First-principles data

Compound; Symmetry; Functional; Remark; ΔE_mix vs. P4/nmm Zr2As and P4/nmm Zr2P [meV per atom]
Zr8AsP3; No. 107; LDA; doubtful: it includes the strain energy of another functional's geometry; 3.972